Compound; System; Functional; Remark; Co-adsorption energy of both molecules before reaction (negative if bound) [eV]
amorphous SiO2 with a surface concentration of 1.4 free –OH sites/nm²; etch step (*O)3Si(OH) + HF(g) + HF(g) → (*O)2SiF(OH) + *OH + HF(g) (HF breaking the Si-O back bond, with a second HF as the proton's relay), scission of the 1.66 Å bond at the Si with starting Si-O bonds of 1.62, 1.63, 1.65 and 1.66 Å, in-plane cell area 1.45 nm²; HSE06-D3(BJ)//r2SCAN+rVV10 with a ωB97M-V cluster correction; "not checked against measurements; one patch of a glass that a learned potential made; one site of one small amorphous model; the surface is metastable, as it has a lower form"; -1.35
(0001) face of beta-Si3N4 carrying 6.0 NH2 and 6.0 NH groups per square nanometer; etch step (*N)2(*NH)SiCl + HCl(g) + H2O(g) → (*N)(*NH)SiCl2 + *NH + H2O(g) (HCl breaking the Si-N back bond (to *N), with H2O as the proton's relay), computational cell spanning 1.50 nm² in the surface plane; r2SCAN+rVV10; "not checked against measurements; a proton is already shared or passed in the adsorbed state"; -1.81